Calculated properties

wurtz-stannite Cu2ZnSiS4, W on the Si site, site fraction 1/4; DFT (r2SCAN); net spin moment of the cell: 2 μB
orthorhombic RbBeF3 (P2_12_12_1, orthorhombic), neutral vacancy on the F sublattice (site 3 of 3), supercell of 40 atoms; DFT (r2SCAN); net spin moment of the cell: 1 μB; largest spin moment on one atom: 0.063 μB
L12 MnNi3 (Pm-3m, cubic), Mo on the Ni site, dopant: Mo, 4.17%; DFT (PBEsol) (remark: doubtful); net spin moment of the cell: 34.28 μB; largest spin moment on one atom: 3.078 μB
orthorhombic Ca2SnO4 (Pbam, orthorhombic), Be on the Sn site, site fraction 1/4; DFT (r2SCAN); net spin moment of the cell: 2 μB; largest spin moment on one atom: 0.587 μB
Bi5SbS3Te6, neutral Bi antisite on the S site (site 2 of 3) in a sheet, supercell of 30 atoms; DFT (LDA) (remark: doubtful); net spin moment of the cell: 0.000 μB; largest spin moment on one atom: 0.000 μB
monoclinic Sr3CuPtO6 (C2/c, monoclinic), Cr on the Pt site, site fraction 1/4; r²SCAN+rVV10 (remark: not the ground state); net spin moment of the cell: 6 μB; largest spin moment on one atom: 1.763 μB
Cs3Li2Br5 (Imm2), neutral Li interstitial, 30-atom cell; N12 (remark: doubtful); net spin moment of the cell: 0.340 μB; largest spin moment on one atom: 0.018 μB
rhombohedral BeZnSeTe (R3m, rhombohedral), Bi on the Se site, site fraction 1/7; MS2; net spin moment of the cell: 1 μB; largest spin moment on one atom: 0.169 μB
α-B, Be substitutional (6-fold site), dopant: Be, 8.33%; MS0; net spin moment of the cell: 0.959 μB; largest spin moment on one atom: 0.272 μB
ZrSiO4 (I41/amd), As substituting for O, 1 in 32; r²SCAN+D3(BJ)-ATM; net spin moment of the cell: 1 μB; largest spin moment on one atom: 0.332 μB
Ba2WO3F4 (Cc), As substituting for O (site 3 of 3), 1 in 12; DFT (PBEsol); net spin moment of the cell: 1 μB; largest spin moment on one atom: 0.391 μB
InAl3N4 (R3m), Cd substituting for Al (site 1 of 3), 1 in 12; DFT (r2SCAN) (remark: doubtful: the moment doesn't fit the electron count, so bands are partly filled on this k-mesh); net spin moment of the cell: 0.750 μB; largest spin moment on one atom: 0.184 μB
HP2-SiS2, Bi on the Si site (site 1 of 3), site fraction 1/12; DFT (r2SCAN) (remark: doubtful); net spin moment of the cell: 0.334 μB; largest spin moment on one atom: 0.081 μB
monoclinic TaNbO5 (C2, monoclinic), neutral vacancy on the Nb sublattice, supercell of 28 atoms; optB88-vdW; net spin moment of the cell: 1 μB; largest spin moment on one atom: 0.393 μB
GdNi2O4 (I41/a), neutral O interstitial, 28-atom cell; hybrid DFT (HSE06); net spin moment of the cell: 32 μB; largest spin moment on one atom: 6.930 μB
pyrochlore Ca2Ru2O7, Os on the Ru site, site fraction 1/8; DFT (PBEsol) (remark: doubtful: two programs disagree under PBEsol); net spin moment of the cell: 0.438 μB; largest spin moment on one atom: 0.672 μB
β-TeO3, Au on the Te site, dopant: Au, 12.5%; MS-B86bl; net spin moment of the cell: 0.999 μB; largest spin moment on one atom: 0.124 μB
alpha-quartz SiO2, Na on the Si site, dopant: Na, 11.1%; TM (remark: doubtful: the cells may differ in a second way, such as a distortion that only some of them made, so their differences needn't come from the stated change); net spin moment of the cell: 1 μB; largest spin moment on one atom: 0.383 μB
orthorhombic FePd2Ni5 (Pbam, orthorhombic), neutral vacancy on the Fe sublattice, supercell of 32 atoms; DFT (PBEsol) (remark: doubtful); net spin moment of the cell: 24.53 μB
tetragonal SrCaMnO4 (I4mm, tetragonal), neutral vacancy on the Sr sublattice, supercell of 28 atoms; optB88-vdW (remark: doubtful: the moment doesn't fit the electron count, so bands are partly filled on this k-mesh); net spin moment of the cell: 0.572 μB; largest spin moment on one atom: 2.229 μB
cubic SiN2 (Pa-3, cubic), Cr on the Si site, site fraction 1/16; DFT (r2SCAN); net spin moment of the cell: 2 μB; largest spin moment on one atom: 1.935 μB
corundum-type In2S3, Fe on the In site, site fraction 1/16; r²SCAN+rVV10; net spin moment of the cell: 5 μB; largest spin moment on one atom: 3.865 μB
monoclinic Y2OS2 (P2_1/c, monoclinic), P on the S site (5-fold site), site fraction 1/16; DFT (PBEsol); net spin moment of the cell: 1 μB; largest spin moment on one atom: 0.449 μB
monoclinic In2Te5 (C2/m, monoclinic), neutral vacancy on the Te sublattice (next to 4 Te), supercell of 35 atoms; r²SCAN+D3(BJ); net spin moment of the cell: 2 μB; largest spin moment on one atom: 0.296 μB